Calculated properties

With derived from DFT (r2SCAN), we obtain for TiGeF6 [R3] a starting DFT (r2SCAN) gap for G0W0 of 3.89 eV.